When the initial uptake of bis(ethylcyclopentadienyl)ruthenium after the inhibitor trimethoxy(propyl)silane (100 Pa; a full layer wherever it stays) on bare Ru(0001) surface against a hydroxylated ZrO₂(1̄11) surface of the monoclinic phase, with 4.5 bridging OH per nm² (precursor at 10 Pa) is calculated with transition-state theory on r2SCAN+rVV10 (no better than guessing on published processes) (remark: this method missed its lab check on sticking probabilities; first steps on ideal surfaces, not a film's selectivity; this approach missed its lab check on selectivity; uptake on Ru(0001) is rough; uptake on ZrO2 may be too low), the log10 of the ratio of the uptake rate on Ru(0001) to that on ZrO₂ at 150 °C is 38.9, the log10 of the ratio of the uptake rate on Ru(0001) to that on ZrO₂ at 250 °C is 31.5 and the log10 of the ratio of the uptake rate on Ru(0001) to that on ZrO₂ at 350 °C is 26.5.